Computed values

IrAl in Pm-3m, W migration by the vacancy mechanism, on Al's site, paired with a vacancy of Al
functional: r2SCAN meta-GGA
remark: not checked against measurements; the ideal crystal is unstable in this method; may not be converged with the cell's size
solute–vacancy binding energy (positive = attractive): 0.55 eV

iridium monosilicide (IrSi) in Pnma, No. 62, vacancy-assisted Sn migration, on Si's site, paired with a vacancy of Si, axes b < a < c
functional: optB86b-vdW on r2SCAN geometries
remark: not checked against measurements
solute–vacancy binding energy (positive = attractive): 0.38 eV

RhAl in Pm-3m, Nb migration by the vacancy mechanism, on Rh's site, paired with a vacancy of Rh
functional: PBEsol on r2SCAN geometries
remark: not checked against measurements
solute–vacancy binding energy (positive = attractive): 0.10 eV

ruthenium monosilicide (RuSi) in Pm-3m, No. 221, vacancy-assisted Fe migration, on Ru's site, paired with a vacancy of Ru
functional: PBEsol on r2SCAN geometries
remark: not checked against measurements
solute–vacancy binding energy (positive = attractive): 0.13 eV